Calculated properties

crystal  case  functional  remark  minimum segregation energy over all sites, relative to a substitutional site in bulk Mo (negative if bound) [eV]
Bi at the Σ7 (321)[-111] symmetric tilt grain boundary in bcc Mo  one solute atom per 0.93 nm²  RPBE  the same calculation in r2SCAN missed its lab check  -1.64